First-principles data

| Compound | Space group | Method | Electronic dielectric constant | Minimum optical phonon frequency at q = 0 [cm⁻¹] | top of the phonon spectrum at Γ with the LO–TO correction applied [cm⁻¹] |
|---|---|---|---|---|---|
| TlAs3O8 | P-3 | HSEsol | 3.20 | 11 | 1001 |